Calculated properties

At the harmonic transition-state theory on optB88-vdW//rev-vdW-DF2 level, the reaction Ru(CH2CHCH2)2(cod)* → Ru(CH2CHCH2)(CH2CHCH)(cod)* + H* on Ru(0001) precovered with 10.1 H per nm² (1.59 nm² cell, cod: 1,5-cyclooctadiene) (remark: the same calculation in rev-vdW-DF2 missed its lab check on clean surfaces' barriers; the search may have missed a lower arrangement of the layer; the barrier may be too low, as DFT didn't follow the whole path; may be too fast, as any rise to the separated fragments isn't counted) shows a log10(k_f/s⁻¹) at 200 °C of 9.4, a log10(k_f/s⁻¹) at 300 °C of 9.9 and a log10(k_f/s⁻¹) at 400 °C of 10.2.
At the harmonic transition-state theory on optB88-vdW//rev-vdW-DF2 level, the dissociation of adsorbed O3 into adsorbed O2 and O on CH2CHCH2-precovered Ir(211) (1.8 CH2CHCH2 per nm²) (1.09 nm² cell) (remark: the same calculation in rev-vdW-DF2 missed its lab check on clean surfaces' barriers; a stray imaginary mode, so a lower structure may lie near; an adsorbed state may be short-lived; it may split as it lands; no saddle, as the path falls straight to the products) shows a log10(k_f/s⁻¹) at 200 °C of 12.2, a log10(k_f/s⁻¹) at 300 °C of 12.2 and a log10(k_f/s⁻¹) at 400 °C of 12.2.